First-principles data

crystal, symmetry, functional, remark, energy of mixing from YScO3 and YAlO3 in the Imma structure [meV/atom]
yttrium scandium aluminum oxide (Y₂ScAlO₆), C2/m, HSE06, doubtful: the cell and its end members may not have kept one structure, 18.42